Computed values

1. amorphous HfO2 with 6.7 F per nm², C atom (bonded to O and 2 C, and to O of the surface) of intact adsorbed hexafluoroacetylacetone (enol), coverage 0.84 per nm²: r2SCAN ΔSCF on r2SCAN+rVV10 geometries (remark: its lab check passed, but had no case like this; one small patch, and a learned potential made the glass; the surface is metastable, as it has a lower form; a bond of the surface opens) core-level C 1s binding energy (from the vacuum level of the adsorbate-free surface, calibrated to one measured line) 294.21 eV
2. Q³ α-cristobalite SiO$_2$(101) surface (4.9 SiOH nm⁻²), band of the rock of CH3 bonded to C (mixed with the twist of CH2 bonded to C and Mo; the higher in wavenumber of 2 such; one mode per cell) at the reacting site after the step O-MoCl4* + AlEt3 → O-MoEtCl3* + AlEt2Cl (earlier: MoCl5 binds at O-H and loses Cl as HCl), 1.6 nm² cell: PBEsol (remark: not checked against measurements; another conformer than in r2SCAN+rVV10; the product may have lower forms) infrared intensity (per cell, field normal to the surface) 0.1 km/mol